Calculated properties

r²SCAN+rVV10 run on orthorhombic AgBiPdSe₃ (P2₁2₁2₁, orthorhombic) finished: mean Bader charge (Ag) = 0.32 e, mean Bader charge (Bi) = 1.07 e, mean Bader charge (Pd) = 0.12 e, mean Bader charge (Se) = -0.51 e
r²SCAN+rVV10 run on C14H14CdCl2N2O (P-1) finished: mean Bader charge (N) = -1.36 e, mean Bader charge (H) = 0.08 e, mean Bader charge (Cd) = 1.16 e, mean Bader charge (C) = 0.21 e, mean Bader charge (O) = -1.17 e, mean Bader charge (Cl) = -0.67 e
DFT (r2SCAN) run on Mg5NpN5 (C2/m) finished: mean Bader charge (Mg) = 1.68 e, mean Bader charge (Np) = 2.29 e, mean Bader charge (N) = -2.04 e
r²SCAN+rVV10 run on orthorhombic TaSe₃ (Pmmn, orthorhombic) finished: mean Bader charge (Ta) = 1.80 e, mean Bader charge (Se) = -0.60 e
DFT (r2SCAN) run on tetragonal Rh₅Ir₂Zn (I4/mmm, tetragonal) finished: mean Bader charge (Rh) = -0.07 e, mean Bader charge (Ir) = -0.07 e, mean Bader charge (Zn) = 0.50 e
r²SCAN+rVV10 run on monoclinic K₃CmAs₂S₈ (C2/c, monoclinic) finished: mean Bader charge (K) = 0.84 e, mean Bader charge (Cm) = 1.89 e, mean Bader charge (As) = 1.21 e, mean Bader charge (S) = -0.85 e
DFT (r2SCAN) run on orthorhombic MgRuZn (Imma, orthorhombic) finished: mean Bader charge (Mg) = 1.58 e, mean Bader charge (Ru) = -1.34 e, mean Bader charge (Zn) = -0.24 e
DFT (r2SCAN) run on tetragonal Nb₂MoIr (P4/mmm, tetragonal) finished: mean Bader charge (Nb) = 1.00 e, mean Bader charge (Mo) = -0.49 e, mean Bader charge (Ir) = -1.52 e
r²SCAN+rVV10 run on monoclinic RbPaOCl₄ (C2/m, monoclinic) finished: mean Bader charge (Rb) = 0.87 e, mean Bader charge (Pa) = 2.84 e, mean Bader charge (O) = -1.14 e, mean Bader charge (Cl) = -0.64 e
DFT (r2SCAN) run on rhombohedral Ba₃Er₄O₉ (R32, rhombohedral) finished: mean Bader charge (Ba) = 1.53 e, mean Bader charge (Er) = 2.12 e, mean Bader charge (O) = -1.45 e
DFT (r2SCAN) run on monoclinic Am₂BN₂I (P2₁/m, monoclinic) finished: mean Bader charge (Am) = 1.48 e, mean Bader charge (B) = 2.10 e, mean Bader charge (N) = -2.13 e, mean Bader charge (I) = -0.81 e
DFT (r2SCAN) run on hexagonal Hf₄GeC₂As (P-6m2, hexagonal) finished: mean Bader charge (Hf) = 1.78 e, mean Bader charge (Ge) = -1.20 e, mean Bader charge (C) = -2.23 e, mean Bader charge (As) = -1.45 e
r²SCAN+U run on triclinic CoP₂O₇ (P-1, triclinic) finished: mean Bader charge (Co) = 1.83 e, mean Bader charge (P) = 3.88 e, mean Bader charge (O) = -1.37 e
r²SCAN+U+rVV10 run on RbKCo2Br6 (C2/c) finished: mean Bader charge (Rb) = 0.86 e, mean Bader charge (K) = 0.83 e, mean Bader charge (Co) = 1.10 e, mean Bader charge (Br) = -0.65 e
r²SCAN+U run on monoclinic MnTiO₄ (P2/c, monoclinic) finished: mean Bader charge (Mn) = 2.06 e, mean Bader charge (Ti) = 2.41 e, mean Bader charge (O) = -1.12 e
r²SCAN+rVV10 run on orthorhombic Cs₂ScGaTe₄ (Fddd, orthorhombic) finished: mean Bader charge (Cs) = 0.80 e, mean Bader charge (Sc) = 1.62 e, mean Bader charge (Ga) = 0.64 e, mean Bader charge (Te) = -0.96 e